DFT results

Q: What does r2SCAN+rVV10 give for lutetium(101̄0)/cubic lanthanum aluminate (100)?
A: The shortest distance across is 2.15 Å and the interface dipole is 1.78 eV.

Task: estimate the r2SCAN+rVV10 with HSE06 band edges result for the potassium tantalate (100)/strontium disulfide (112) heterojunction.
Answer: valence offset (film less substrate) -2.61 eV and conduction offset (film less substrate) -1.55 eV

Task: estimate the r2SCAN+rVV10 with HSE06 band edges result for Pnma PbCl2(100) on F-43m AlAs(100).
Answer: valence offset (film less substrate) -1.93 eV and conduction offset (film less substrate) 0.345 eV

Q: What does r2SCAN+rVV10 give for praseodymium nitride (100)/cubic germanium telluride (100)?
A: The work of separation is 0.918 J/m², the shortest distance across is 1.86 Å and the interface dipole is -1.43 eV.